DFT results

We ran SevenNet-l3i5+D3(BJ) (machine-learned potential) on monoclinic Cd₅SeS₂Te₂ in Cm and found that its formation energy per atom is -0.51 eV atom⁻¹.
We ran PET-OMat-S (machine-learned potential) on rhombohedral Sc₄Pd₂Ag in R3̄m and found that its formation energy per atom is -0.53 eV atom⁻¹.
We ran SevenNet-l3i5 (machine-learned potential) on monoclinic Sc₈RuPtPd₄Zn₂ in C2/m and found that its formation energy per atom is -0.80 eV atom⁻¹.
We ran MS-PBEl on tetragonal Ba₂AgO₄ in I4/mmm (remark: doubtful: it includes the strain energy of another functional's geometry) and found that its formation energy per atom is -1.58 eV atom⁻¹.